DFT results

RPBE on r²SCAN geometries predicts that Mg substituting for Nb in amorphous Ni60Nb40 (mean of the per-site values) (remark: not checked against measurements; a learned potential made the glass; only 2 sites gave a value; sites were chosen for an easy hop of the host's atom) has a binding energy to a neighboring Nb vacancy (positive = attractive) of 0.04 eV and a ΔE‡ for the hop into a neighboring Nb vacancy of 0.37 eV.
r2SCAN predicts that Ga on Nb's site in amorphous NbN (mean over sites) (remark: not checked against measurements; a learned potential made the glass; some hops differ from the host atom's; only 2 sites gave a value; sites were chosen for an easy hop of the host's atom) has a binding energy to a neighboring Nb vacancy (positive = attractive) of 0.07 eV.
RPBE on r²SCAN geometries predicts that Zn substituting for Nb in amorphous NbN (mean of the per-site values) (remark: not checked against measurements; a learned potential made the glass; only 1 site gave a value; sites were chosen for an easy hop of the host's atom) has a binding energy to a neighboring Nb vacancy (positive = attractive) of 0.02 eV, a ΔE‡ for the hop into a neighboring Nb vacancy of 0.13 eV and a relative activation energy for vacancy hopping vs Nb (barrier difference less binding) of -1.97 eV.